First-principles data

At the r2SCAN meta-GGA level, Fe interstitial migration in c-In₂O₃ (path: the lowest for long-range travel, charge +2) (remark: a rival form or path lies close; the supercell may bias an open shell's anisotropy; it may have changed its form; not checked against measurements) shows a migration barrier at +2% biaxial strain in the (001) plane in the most favourable orientation of 0.636 eV.